DFT results

amorphous InGaZnO4 (cooled at 3 K/ps), In atom (bonded to 5 O; 2.62 Å from the defect) at interstitial H (charge -1; as a hydroxyl; nearest metals Ga at 2.5 Å, Zn at 2.5 Å, In at 2.6 Å, In at 2.6 Å and Zn at 3.3 Å) by LAK on r2SCAN geometries (remark: such values missed their lab check, which had only other elements; a learned potential made the glass; it may ionize in a larger cell; metals trap two of the electrons, and in HSE06 such forms are almost never as stable as charge +1) → ¹¹⁵In quadrupolar coupling constant C_Q -243 MHz
glassy In2O3, In atom (neighbours O at 2.08, 2.19, 2.21, 2.23 and 2.48 Å; H at 1.82 Å; nearest metal In at 3.29 Å; 1.82 Å from the defect) at interstitial H (charge -1; as H on metal; nearest metals In at 1.8 Å, In at 2.0 Å, In at 3.1 Å, In at 3.4 Å and In at 3.4 Å) by r²SCAN (remark: such values missed their lab check, which had only other elements; a learned potential made the glass; usually not the lowest form at this charge; includes a lasting rearrangement of the glass) → ¹¹⁵In quadrupolar coupling constant C_Q -322 MHz, EFG asymmetry parameter η 0.83
amorphous In-Ga-Zn oxide (In:Ga:Zn = 3:1:1), In atom (bonded to 6 O; 3.50 Å from the defect) at an O vacancy (charge 0; the missing O was bonded to 3 In and 1 Ga; nearest metals Ga at 1.6 Å, In at 1.8 Å, In at 2.4 Å, In at 2.7 Å and In at 3.4 Å) by LAK on r2SCAN geometries (remark: such values missed their lab check, which had only other elements; a learned potential made the glass) → ¹¹⁵In quadrupolar coupling constant C_Q -248 MHz
amorphous In-Zn oxide (In:Zn = 1:1), In atom (bonded to 6 O at 2.08 to 2.50 Å), defect-free, quenched sample 2 by r2SCAN with semicore states (remark: such values missed their lab check, which had only other elements; a learned potential made the glass) → ¹¹⁵In quadrupolar coupling constant C_Q -273 MHz